orthorhombic Mg2SbN3 (space group Cmcm, orthorhombic) was studied in r²SCAN+rVV10, where its ρ equals 4.75 g/cm³ and its crystal binding energy relative to isolated atoms equals 3.96 eV atom⁻¹.
tetragonal CaYRu4Si4 (space group P4/mmm, tetragonal) was studied in isotropic Eliashberg theory in r²SCAN, where its isotropic Eliashberg Tc (r2SCAN) equals 0.0 K.